First-principles data

LDA gives the (010) facet of VW3 [Cmmm, No. 65] (8.9 Å thin film) (remark: doubtful: it includes the strain energy of another functional's geometry) a surface energy of 3.7 J m⁻².
revPBE predicts that the (100) facet of rhodium ditelluride (RhTe2) [Pnnm, No. 58] (10.8 Å thin film) (remark: doubtful: it includes the strain energy of another functional's geometry) has a surface energy of 0.8 J m⁻².
PBE+D3(BJ) predicts that the (11-20) facet of Al3PAs2 [P3m1, No. 156] (4.0 Å thin film) (remark: doubtful: it includes the strain energy of another functional's geometry) has a surface energy of 0.8 J m⁻².
PBEsol gives the (0001) surface of Cu3Sn [P63/mmc] (6.4 Å film) a surface energy of 1.1 J m⁻².